Calculated properties

* Sr2ZrPbO6 in Pmna, No. 53: GGA-PBEsol highest Γ-point phonon frequency of the simulation cell 750.5 cm-1, energy relative to the C2/m ordering 3.148 meV/atom
* NbAl2 in P6_422, No. 181: r2SCAN meta-GGA volume per atom 16.8 Å³ per atom
* Ba2ZrTiN4 in P4mm: GGA-PBEsol hole effective mass (harmonic mean over directions) 0.458 m₀
* NbCo2NiSi5 in P3m1: GFN1-xTB (tight binding) volume per atom 14.6 Å³ per atom
* ZrZnInAl in Pmmm, No. 47: PET-OMat-S (machine-learned potential) lowest q = 0 optical phonon frequency ν_opt (minus sign if imaginary) 113.4 cm-1
* Sc3Au4 in I4/mmm, No. 139: DFT-LDA density of states within about 0.2 eV of the Fermi energy 0.889 states/eV per atom
* ordered Rb1.5KLi0.5Bi in R-3m, No. 166: GGA-PBEsol E_f -0.39 eV per atom
* CuAlOSe in P4/nmm, No. 129: r2SCAN meta-GGA density of states within about 0.2 eV of the Fermi energy 0.197 states/eV per atom